Calculated properties

Within r2SCAN, Ti-for-Ni substitution at the (110) twin interface in MnP-type NiSi (Ni substitutional site, 2.7 Å off the boundary plane, 1 solute/0.68 nm²) (remark: not checked against measurements) is found to have a segregation energy relative to a substitutional site in bulk NiSi (negative = favorable segregation) of -0.38 eV.